DFT results

[r2SCAN] Fe4Pt3Ga(112) (I4/mmm, no. 139): surface energy = 2.00 J/m2